DFT results

DFT (PBEsol) predicts that CaSnO3 in its perovskite form (orthorhombic Pnma, fully relaxed, pseudocubic setting with a ≤ b ≤ c) (remark: the same calculation in r2SCAN+rVV10 missed its lab check) has a frequency of the soft mode polarized along a of 103 cm⁻¹, a soft TO mode frequency for E ∥ b of 185 cm⁻¹, a soft TO mode frequency for E ∥ c of 185 cm⁻¹, a soft-mode fraction of the ionic dielectric constant along a of 0.44, a Δε_soft/ε_ion along b of 0.20 and a soft-mode fraction of the ionic dielectric constant along c of 0.20.
ωB97M-V//r²SCAN+rVV10 gives the reaction Hf* + SiBr4(g) → [1 Si in Hf's place]* + HfBr4(g) at a top Hf atom (originally bonded to 6 O) on bare monoclinic HfO2(-111) (1.31 nm² cell) (remark: not checked against measurements) an energy of reaction for the conversion of 1.05 eV.
optB88-vdW//rev-vdW-DF2 gives Al(C2H5)(ads) on Al-terminated CuAl2(001), θ phase (remark: the same calculation in rev-vdW-DF2 missed its lab check) a formation energy with Al(s), CH4(g) and H2(g) as reference states of 1.03 eV.
LAK on r²SCAN geometries predicts that a Zn atom (bonded to 4 O; 3.60 Å from the defect) at interstitial H (charge +1; as a hydroxyl; nearest metals Ga at 2.4 Å, Zn at 2.4 Å, In at 3.1 Å, Ga at 3.3 Å and Ga at 3.3 Å) in InGaZnO4 in a low-density amorphous state at 5.24 g/cm³ (remark: such values missed their lab check; a learned potential made the glass; the sign means little, as η is near 1) has a C_Q(⁶⁷Zn) of 22.9 MHz.
BEEF-vdW on rescaled rev-vdW-DF2 geometries gives one Ru atom filling a single Al vacancy in the top atomic layer of the Al-terminated (100) facet of RuAl (remark: the same calculation in rev-vdW-DF2 missed its lab check on pure metals; magnetic, but relaxed without spin) a ΔE_sub (Ru from Ru(s), Al to Al(s)) of 2.61 eV.
r2SCAN meta-GGA gives TiSi2 (Fddd, no. 70) (C54 phase, b < a < c, (001)[100] shear, all other stress components relaxed) a minimum phonon frequency over q-points commensurate with a small supercell at a shear strain of 21% (excluding acoustic modes at Γ, imaginary given as negative) of 3.87 THz.
HSE06 on r²SCAN geometries gives a Zn atom (bonded to 5 O; 2.59 Å from the defect) at an O vacancy holding one H (charge -1; as H on metal; the missing O was bonded to 3 In and 1 Zn; nearest metals In at 1.9 Å, In at 2.2 Å, In at 2.2 Å, In at 2.4 Å and Zn at 2.9 Å) in a-In–Ga–Zn–O with cation ratio In:Ga:Zn = 4:2:3 (remark: such values missed their lab check; a learned potential made the glass; it may ionize in a larger cell; metals trap two of the electrons, and in HSE06 such forms are almost never as stable as charge +1) a C_Q(⁶⁷Zn) of 14.2 MHz.
harmonic transition-state theory on RPBE//rev-vdW-DF2 predicts that the surface reaction CH3C(CH)CHC(CH2)CH3* + O* ⟶ CH3C(CH)CHC(CH)CH3* + OH* on the Ru(10-15) slab has a 200 °C forward rate constant per site at unit coverages, log10(k/s⁻¹) of -2.2, a 300 °C forward rate constant per site at unit coverages, log10(k/s⁻¹) of 0.4, a 400 °C forward rate constant per site at unit coverages, log10(k/s⁻¹) of 2.3 and a log10 of the reverse rate coefficient in s⁻¹ per surface site at 300 °C, for unit coverages of the reacting species of 0.2.
PBEsol ΔSCF on r²SCAN+rVV10 geometries gives a Br atom (bonded to Hf, and to Mo of the surface; one of 2 alike) of intact adsorbed HfBr4 on bare Mo(110) surface (coverage 0.89 × 10¹⁴ cm⁻²) (remark: its lab check passed, but had no case like this; partly dissociated, with a bond stretched by over 18%) an EB(Br 3d5/2) (EF = 0, calibrated to one experimental line) of 69.53 eV.
HISS gives an O vacancy with added H and F near the a-Al2O3/a-InGaZn4O7 interface (0.2 angstroms inside the Al2O3 (amorphous) from interface 1) (remark: one site in one model; a nearby site is lower; a lower state of another sort isn't counted; not checked against measurements) a binding energy (positive if bound) relative to a free H atom and a free F atom (charge +1 before and after) of 6.03 eV.
harmonic transition-state theory on rev-vdW-DF2 gives Al(Me-amd)(CH3)2* → Al(CH3)2* + Me-amd* on Al/Ni-terminated NiAl(110) (Me-amd: N,N'-dimethylacetamidinate) (remark: this method missed its lab check on barriers) a log₁₀ of the forward rate constant kf (s⁻¹) at 200 °C of 10.2, a log₁₀ of the forward rate constant kf (s⁻¹) at 300 °C of 10.8, a log₁₀ of the forward rate constant kf (s⁻¹) at 400 °C of 11.2, a log10 of the reverse rate coefficient in s⁻¹ per surface site at 300 °C, for unit coverages of the reacting species of 9.6 and a log10 of the probability of reaction per surface impingement from the gas at 300 °C of 0.0.
HISS predicts that an N dangling bond (backed by two Si) near the interface of Si4O5N2 on Si(001) (3.7 Å into the amorphous Si4O5N2 from interface 2, total charge 0, reaction: N• + H2 → N-H + H) (remark: one path at one site in one model; not checked against measurements) has a final-state energy on the reaction path, measured from the unreacted neutral dangling bond and isolated H2 of -0.58 eV and a reaction energy for infinitely separated reactants and products of -0.67 eV.
PBE0-D3(BJ)/SMD//B3LYP-D4 with no outer waters and a literature proton hydration energy predicts that the ionization of [Ga(C6H5O7)(H2O)3] in water to its conjugate base [Ga(C6H5O7)(OH)(H2O)2]⁻ and H⁺ (ligand, in any protonation state: citrate) (remark: the same calculation in ωB97M-V/SMD missed its lab check; the method's mean absolute error on like measurements is 4.1 log units) has a pK_a at 25 °C of 4.4.
optB88-vdW on rev-vdW-DF2 geometries gives an ordered monolayer of the phosphonic acid C11H25O4P (R-PO(OH)2 → RPO3H* + ½ H2, R = 11-hydroxyundecyl) on clean cobalt (0001) surface (grafting density 3.81 molecules/nm², 1 per simulation cell) (remark: not checked against measurements; noisy by about 0.05 eV) a work function of the unfunctionalized surface of 5.23 eV.
PBE0-D3(BJ)//ωB97X-D3(BJ) predicts that Br atom loss from gaseous NClBr2 to form NClBr (remark: not checked against measurements) has a bond strength (BDE, 0 K) of 1.00 eV.
HSE06 (partly with r²SCAN force constants) + T-matrix and Boltzmann transport predicts that interstitial Ni in cubic BAs (F-43m) (neutral, 1e20 defects/cm³) (remark: the same calculation in r2SCAN missed its lab check) has a phonon thermal conductivity at 200 K of 273 W/(m·K), a phonon thermal conductivity at 400 K of 210 W/(m·K) and a phonon thermal conductivity at 600 K of 170 W/(m·K).
r²SCAN+rVV10 gives one Ne atom in non-crystalline SiCN hydrogenated to 21 at.% H (cell formula Si46N32C26H28) (most favorable site in one cell, center to nearest glass atom 2.35 Å before insertion, shortest contact after insertion 2.38 Å for Ne–H, no thermal motion) (remark: the glass is a bond-switching model) a harmonic vibrational frequency of the guest's highest mode with the glass atoms frozen of 120 cm⁻¹, an ω_harm of the guest (2nd highest mode, fixed host) of 50 cm⁻¹ and an ω_harm of the guest (3rd highest mode, fixed host) of 50 cm⁻¹.
optB88-vdW//rev-vdW-DF2 predicts that the reaction CCHCHC* → CHCHC* + C* on Mo/Si-terminated tetragonal MoSi2(110) (remark: not checked against measurements) has a reaction energy for separately adsorbed reactants and products of -0.02 eV.
ωB97M-V//PBE0-D3(BJ) predicts that the gas-phase reaction [BeCl2]2 → 2 BeCl2 (remark: not checked against measurements) has a ΔH_diss at 298 K of 103.2 kJ/mol, a ΔrG (298 K, 1 bar) of 61 kJ/mol, a ΔrG (500 K, 1 bar) of 32 kJ/mol and a ΔrG (700 K, 1 bar) of 2 kJ/mol.
r²SCAN+rVV10//rev-vdW-DF2 gives CH2CC on Al/Rh-terminated RhAl(110) (remark: the same calculation in rev-vdW-DF2 missed its lab check) an E_form using CH4 gas and H2 gas as references of 4.76 eV.
CCSD(T)//ωB97X-D3(BJ) gives the gas-phase dissociative electron attachment e⁻ + CF3C≡CH → CF3CC⁻ + H (parent molecule: 3,3,3-trifluoropropyne) (remark: not checked against measurements) a thermodynamic threshold energy at 0 K of 1.75 eV.
r2SCAN meta-GGA predicts that C at a vacancy trap on the Si sublattice of RuSi (Pm-3m, no. 221) (C with 1 Si and 4 Ru neighbors, incl. vacancy formation, μ_C from diamond, μ_Si from pure Si) (remark: not checked against measurements) has a heat of solution without zero-point correction of 2.91 eV.
r²SCAN+rVV10 gives atomic N adsorbed on hydroxylated wurtzite ZnO(10-10), with 3.0 terminal OH, 3.0 bridging OH and 3.0 H2O per nm² (coverage of 0.75 × 10¹⁴ cm⁻²) (remark: at best metastable, as a reacted form is lower in r2SCAN+rVV10; a bond of the surface opens) a Bader charge on the adsorbate (net, positive for electron loss) of -0.43 e, an adsorption-induced change in vacuum level, ΔE_vac of 0.16 eV and an absolute net spin population of the adsorbate from Hirshfeld analysis of 0.75 Bohr magnetons.
transition-state theory on ωB97M-V//r²SCAN+rVV10 with a CCSD(T) cluster correction gives the reaction O-H* + PO(OMe)3 → O-PO(OMe)2* + MeOH (first ligand exchange) on α-cristobalite SiO2(101) with 4.9 single silanols per nm² (1.63 nm² cell) (remark: r2SCAN+rVV10 missed its lab check on barriers) a log10(rate/s⁻¹) per free site from the gas at 1 Torr, 200 °C of -11.5, a log10(rate/s⁻¹) per free site from the gas at 1 Torr, 300 °C of -9.8, a log10(rate/s⁻¹) per free site from the gas at 1 Torr, 400 °C of -8.5, a common logarithm of the rate constant in s⁻¹ for the adsorbed reactant to cross the barrier at 100 °C of -15.8, a common logarithm of the rate constant in s⁻¹ for the adsorbed reactant to cross the barrier at 200 °C of -10.1 and a common logarithm of the rate constant in s⁻¹ for the adsorbed reactant to cross the barrier at 300 °C of -6.3.
DLPNO-CCSD(T)/CBS//B3LYP-D4 plus ωB97M-V/SMD solvation gives HF attack on Si(OH)2F-CH2SiH3 (a cluster representing SiC or SiCO) in water leading to Si–C cleavage (adduct-free direct pathway, 1 M etchant, 3 added explicit waters) (remark: this method missed its lab check; the change with temperature is unreliable) a per-bond log10 TST rate (rate in s⁻¹) for 1 M etchant at T = 80 °C of -12.7.
RPBE-D3(0) on r²SCAN+rVV10 geometries predicts that one Xe atom on free-standing monolayer h-BN with a ten-atom hole (two fused rings) whose 8 rim atoms each carry one H (the relaxed defect's two sides differ, and one is called the upper) (remark: r2SCAN+rVV10 missed its lab check on the few such cases measured; partly strain, at r2SCAN+rVV10's lattice constant) has a transition-state energy ETS for crossing the membrane, relative to the free gas of 0.26 eV and a barrier to pass through the sheet from its physisorption well on the upper side of 0.41 eV.
rev-vdW-DF2//r²SCAN+rVV10 gives a full inhibitor layer of butylphosphonic acid (bound by BuPO3H2 → PC4H10O3* + ½ H2) on bare TiN(100) (1.78 nm² cell, 5.6 molecules per nm²) (remark: r2SCAN+rVV10 missed its lab check on layers' densities and losses; its electronic state is in doubt) a mean per-molecule reaction energy (ΔE) of -3.11 eV and a ΔE for re-adding the most weakly bound molecule to the layer of -3.02 eV.
r²SCAN molecular dynamics predicts that one impact of a neutral 25 eV He atom on pristine W(100) (0° off-normal, 0 K slab, initial line of flight 1.29 and 1.64 Å from two W atoms of the top layer, depth z positive into the slab from the outermost host atom) (remark: one trajectory, not a mean) has a kinetic energy of the impinging particle at a simulation time of 0.4 fs of 24.95 eV, a kinetic energy of the impinging particle at a simulation time of 2.3 fs of 24.81 eV, a kinetic energy of the impinging particle at a simulation time of 4.1 fs of 24.45 eV, a kinetic energy of the impinging particle at a simulation time of 6 fs of 23.50 eV, a kinetic energy of the impinging particle at a simulation time of 8 fs of 20.13 eV and a kinetic energy of the impinging particle at a simulation time of 10.2 fs of 16.61 eV.
ωB97M-V//ωB97X-D3(BJ) gives the gas-phase dissociative ionization e⁻ + RuF → Ru + F⁺ + 2 e⁻ (remark: not checked against measurements; unsure, as CCSD(T) disagrees; includes a large, rough spin-orbit shift; an atom's spin-orbit lowering may be too small) a thermodynamic threshold energy at 0 K of 21.98 eV.
CCSD(T)//ωB97X-D3(BJ) predicts that the gas-phase ion-pair formation e⁻ + CuCl(SMe2) → CuCl⁻ + Me2S⁺ + e⁻ (remark: not checked against measurements) has a thermodynamic threshold energy at 0 K of 9.25 eV.
RPBE + defect scattering theory predicts that a Ge_Ni center in Ni2Si (Pnma, no. 62) (Ni 4c site with nearest-neighbor Si at 2.32 Å) (remark: not checked against measurements) has an isotropic average of the dilute-limit defect resistivity per at.% of 20.7 μΩ cm per at.%.
r²SCAN+rVV10 predicts that amorphous Al2O3 with 7.2 oxygen atoms per nm² of its clean surface exchanged for fluorine at 2 F per O (1.11 nm² supercell) (remark: a rebuilt layer, which a real surface needn't reach; one patch of a glass that a learned potential made; the slab may be too thin) has a mean QTAIM (Bader) atomic charge in the starting surface, surface Al subsequently bonded to 1 added F of 2.58 e, a mean atoms-in-molecules (AIM) Bader charge after the modification for surface Al having 1 added F in its coordination shell of 2.59 e, a mean Al–O back-bond length before modification, for back bonds that stay intact, surface Al bonded to 1 of the added F of 1.823 angstrom and a dbb(Al–O), mean over intact back bonds, after modification, surface Al bonded to 1 added F of 1.797 angstrom.